DFT results

Within transition-state theory on ωB97M-V//r²SCAN+rVV10, the reaction Ge2H6(g) + H* → GeH3* + GeH4(g) (exchange with a surface group; the molecule's Ge atom gives one of its own H atoms to the leaving group, and takes the surface's) at a surface Si atom on Si(001)-(2×1)-H surface (2.36 nm² surface cell) (remark: not checked against measurements; a lower path may exist) is found to have a log10 r (r in s⁻¹ per free site), from the gas phase at 1 Torr and 400 °C of -8.5, a log10 r (r in s⁻¹ per free site), from the gas phase at 1 Torr and 600 °C of -5.8, a log10 r (r in s⁻¹ per free site), from the gas phase at 1 Torr and 800 °C of -4.2, a log10 r (r in s⁻¹ per free site), from the gas phase at 1 Torr and 1000 °C of -3.0, a log10[k(400 °C)/s⁻¹], starting from the adsorbed state of -0.8 and a log10[k(600 °C)/s⁻¹], starting from the adsorbed state of 2.4. A Ge atom (in GeH3; bonded to 3 H, and to Ge of the surface) of reacted GeH4 (split into GeH3 (on Ge) and H (on Ge)) on bare Ge(100), with buckled dimers (p(2×2)) (coverage 0.78 per nm²) was studied in HSE06 ΔSCF on r²SCAN+rVV10 geometries (remark: its lab check passed, but had no case like this; a 3p hole stands in for the 3d one; other products may be lower), where its BE(Ge 3d5/2) relative to E_vac of the surface prior to adsorption (single-line experimental calibration) equals 34.84 eV and its Ge 3d5/2 core-level shift with respect to the substrate line equals 1.02 eV. Within ωB97M-V//ωB97X-D3(BJ), the formation of the FeO⁺/Cl⁻ ion pair in electron collisions with free FeOCl molecules (remark: not checked against measurements; a ground state's spin is unsure) is found to have a thermodynamic energy threshold E_thr at 0 K of 9.02 eV. Adsorbed atomic H on the (111) surface of Pt in Fm-3m (unreconstructed, with the B step (close-packed, with a triangular microfacet), on the vicinal (332) surface with terraces 12.8 Å wide, one H per 8.3 Å of step, with H at the step, in an hcp hollow, bonded to 1 Pt of the terrace and 2 Pt of the step's foot) was studied in DFT (PBEsol), where its vertical distance above the unrelaxed step edge equals -1.12 Å, its in-plane offset Δx from the unrelaxed step edge in the step-down direction equals 1.92 Å and its nearest H–Pt separation equals 1.75 Å. gaseous SnPhCl3 (name: trichloro(phenyl)tin) was studied in binary-encounter-Bethe (BEB) theory on Hartree-Fock orbitals with an ωB97M-V threshold (remark: not checked against measurements), where its total electron-impact ionization cross section Q_ion(70 eV) equals 23.7 Å², its total electron-impact ionization cross section Q_ion(100 eV) equals 22.9 Å², its total electron-impact ionization cross section Q_ion(200 eV) equals 17.9 Å², its total electron-impact ionization cross section Q_ion(500 eV) equals 10.4 Å² and its total electron-impact ionization cross section Q_ion(1000 eV) equals 6.24 Å². An unsupported 0.68-nm-thick nanosheet with (110) faces, made of iridium in Fm-3m (5 layers of atoms, upper face decorated with ordered nitrogen adatoms (9.5 nm⁻²), J ∥ [1-10], T = 300 K) was studied in RPBE on rescaled r²SCAN geometries (remark: not checked against measurements; for the clean film: functionals differ widely on its moments), where its ballistic conductance normalised by that of the bare film for the same transport direction equals 0.758. the gas-phase dissociative electron attachment e⁻ + GeCl4(PMe3) → GeCl3(PMe3) + Cl⁻ was studied in B2GP-PLYP-D3(BJ)//ωB97X-D3(BJ) (remark: not checked against measurements), where its thermodynamic energy threshold E_thr at 0 K equals -0.30 eV. Within DFT (r2SCAN), an O atom (bonded to 4 Hf at 2.10 to 2.35 Å; 3.9 Å into the monoclinic HfO2(010) from the electrode's outer plane) in a stack of monoclinic HfO2(010) between W(110) electrodes (remark: one small model of the interface) is found to have a Bader partial charge q of oxygen (ground state) of -1.38 e and a number of electrons gained by the core-ionized atom in bands within ~1 eV of E_F of -0.01. Within ωB97M-V//r²SCAN+rVV10, the reaction O-H* + SiMe3(NMe2) → O-SiMe3* + HNMe2 (SiMe3(NMe2) = (dimethylamino)trimethylsilane) on hydroxylated (-111) surface of monoclinic ZrO₂, with 4.5 bridging OH groups per nm² (1.33 nm² supercell) (remark: r2SCAN+rVV10 missed its lab check on barriers; includes a rearrangement of the surface) is found to have an activation barrier relative to the adsorbed state of 0.87 eV. a single gas-phase pair of neutral B and Ga atoms (lowest-energy state found, zero impact parameter, as a function of c.m. collision energy) was studied in scalar-relativistic Hartree-Fock (remark: not checked against measurements), where its distance of closest approach at 1000 eV equals 0.3324 Å and its distance of closest approach at 3000 eV equals 0.2029 Å. A surface O atom (bonded to 2 Ga, and to In of the adsorbate; 0.3 Å below the adsorbate-free surface's top heavy atom) beside intact adsorbed (3-dimethylaminopropyl)dimethylindium on bare a-InGaZnO₄ (adsorbed at a surface density of 0.86 × 10¹⁴ per cm²) was studied in PBEsol ΔSCF on r²SCAN+rVV10 geometries (remark: its lab check passed, but had no case like this; one small patch, and a learned potential made the glass; partly dissociated, with a bond stretched by over 18%; at best metastable, as a reacted form is lower), where its BE(O 1s) relative to E_vac of the surface prior to adsorption (single-line experimental calibration) equals 536.18 eV and its O 1s core-level shift with respect to the substrate line equals 0.09 eV. Niᵢ diffusion in zinc-blende GeSi (an ordered alloy, path: the lowest for long-range travel, charge 0) was studied in hybrid DFT (HSE06) (remark: not checked against measurements), where its ΔP_min, lowest principal value of the transition-state elastic dipole tensor less the orientational average of the ground-state one (P > 0 for expansion) equals -3.0 eV, its ΔP_2 (ΔP_1 ≤ ΔP_2 ≤ ΔP_3), principal values of the saddle-point elastic dipole minus the orientation-averaged ground-state dipole, positive = expansive equals -1.2 eV and its maximum eigenvalue of the elastic dipole difference P_saddle − ⟨P_gs⟩, with ⟨ ⟩ the average over orientations (positive = expansive) equals -0.4 eV. Na on Sn's site in rutile SnO2 in P42/mnm was studied in DFT (r2SCAN) (remark: this charge state isn't settled), where its r_min(Na–O), charge state q = +1 equals 2.13 Å and its Na dopant offset from the lattice site at q = +1 equals 0.00 Å. Within r²SCAN on HSE06 geometries, Ge_Si–Oᵢ in α-quartz silica in P3₂21 (charge +2, spin 1, about C1 symmetry, nucleus: O with 1 O at 1.22 Å, part of the defect and with the most spin) is found to have a ¹⁷O quadrupole coupling constant of -8.59 MHz and a N↑ − N↓ in the atom's Voronoi cell of 1.137 electrons. A surface Hf atom (bonded to 5 O and F; 3.2 Å below the surface's top heavy atom; one of 2 alike) of a-HfO₂ (6.7 F/nm²) was studied in r²SCAN+rVV10 (remark: one small patch, and a learned potential made the glass; the surface is metastable, as it has a lower form), where its minimum Hf–O bond length equals 2.01 Å, its maximum Hf–O bond length equals 2.20 Å and its Hf–F bond length equals 2.09 Å. Within RPBE//r²SCAN+rVV10, the reaction O-H* + SiMe3(NMe2) → O-SiMe3* + HNMe2 (first ligand exchange) on hydroxylated bixbyite Y2O3(111), with 3.1 bridging OH per nm² (1.94 nm² cell) (remark: not checked against measurements) is found to have an adsorption energy prior to reaction, negative for binding of 0.23 eV, a reaction energy from separated reactants to separated products of -0.55 eV, an energy of reaction from isolated reactants to adsorbed products, before any product desorbs of -0.62 eV and a desorption energy of the gaseous product of 0.07 eV. Within HSE06 + Boltzmann transport with a constant mean free path, IrSc₂ in Fd-3m (DFT-r2SCAN optimised crystal structure) (remark: not checked against measurements) is found to have a [ρ(B) − ρ(0)]/ρ(0) (orbital, B ⊥ J, mean of three axes, Bλ = 100 T nm) of 2.3 %, a [ρ(B) − ρ(0)]/ρ(0) (orbital, B ⊥ J, mean of three axes, Bλ = 1000 T nm) of 64 %, a longitudinal Lorentz-force magnetoresistance Δρ/ρ_0 (three-axis mean, B × mean free path = 100 T nm) of 1.2 % and a longitudinal Lorentz-force magnetoresistance Δρ/ρ_0 (three-axis mean, B × mean free path = 1000 T nm) of 20 %. Within DFT (r2SCAN), an O atom (bonded to 4 In at 2.10 to 2.32 Å) (the higher in coupling of 2 such) in a-In₂O₃ (melt-quench model no. 3, without defects) (remark: such values missed their lab check; a learned potential made the glass) is found to have a ¹⁷O quadrupolar coupling constant C_Q of 2.03 MHz and a η_Q of 0.14. The reaction [C2H6N]* + HfCl4 → Cl* + [C2H6N]HfCl3 at a full inhibitor layer of bis(dimethylamino)dimethylsilane (bound by SiMe2(NMe2)2 → SiC4H12N* + C2H6N*; 1.3 per nm²) on clean W(110) surface (1.48 nm² supercell) was studied in r²SCAN+rVV10, where its net Bader charge of the reacting W atom at the TS equals 0.02 e, its net Bader charge of the reacting N atom at the TS equals -1.25 e, its net Bader charge of the reacting Hf atom at the TS equals 2.39 e and its net Bader charge of the reacting Cl atom at the TS equals -0.69 e. Within r²SCAN-D4/SMD//B3LYP-D4, the Si-N cleavage reaction in silicon nitride wet etching by aqueous NH₂O⁻ (model cluster Si(NH₂)₃-NH₂) (extra explicit waters: 3, etchant: 1 M, mechanism: associative) (remark: this method missed its lab check) is found to have a Gibbs energy change ΔG for forming the prereaction complex from the separated reactants at 25 °C of 16.7 kJ/mol, a ΔG_TS1 relative to the sum of the isolated reactants (Si–O bond making, T = 25 °C) of 50.4 kJ/mol, a ΔG of the first intermediate (adduct) vs. separated reactants at 25 °C of 34.4 kJ/mol, a relative free energy of the second transition structure (H transfer) at 25 °C, with the sum of the isolated reactants set to zero of 30.5 kJ/mol, a ΔG of the second intermediate vs. separated reactants (adduct, 25 °C) of 16.1 kJ/mol and a Gibbs energy ΔG of the Si–N bond-breaking transition state TS3 at 25 °C referenced to infinitely separated reactants of 30.6 kJ/mol. the gas-phase dissociative ionization e⁻ + SnH2(SiH3) → SnH(SiH3)⁺ (rearranged) + H + 2 e⁻ was studied in r²SCAN-D4//ωB97X-D3(BJ) (remark: not checked against measurements), where its thermodynamic energy threshold E_thr at 0 K equals 9.64 eV. Within ωB97M-V//ωB97X-D3(BJ), the gas-phase ligand exchange In(CH3)3 + SiH2Cl2 → In(CH3)2Cl + SiH2ClCH3 (remark: not checked against measurements) is found to have a Δ_rH(298 K) of -75.6 kJ/mol, a Gibbs free energy of the products relative to the reactants at 100 °C and 1 bar of -73.8 kJ/mol, a Gibbs free energy of the products relative to the reactants at 200 °C and 1 bar of -73.6 kJ/mol, a Gibbs free energy of the products relative to the reactants at 300 °C and 1 bar of -73.4 kJ/mol and a Gibbs free energy of the products relative to the reactants at 400 °C and 1 bar of -73.2 kJ/mol. a single gas-phase pair of neutral Be and C atoms (lowest state found, referenced to the free atoms) was studied in scalar-relativistic PBE0 (remark: not checked against measurements), where its E_int at R = 0.05 Å equals 5144.6 eV, its E_int at R = 0.07 Å equals 3318.3 eV, its E_int at R = 0.1 Å equals 2024.4 eV, its E_int at R = 0.125 Å equals 1456.0 eV, its E_int at R = 0.15 Å equals 1093.2 eV and its E_int at R = 0.2 Å equals 662.6 eV. the reaction Co(cyclo[C(CHCH3)CHCHCHCH])* → Co* + cyclo[C(CHCH3)CHCHCHCH]* on Si-terminated CoSi2(111) was studied in RPBE//rev-vdW-DF2 (remark: the program warned about an electronic state), where its E_TS − E_IS, with the adsorbed reactant as initial state equals 1.42 eV.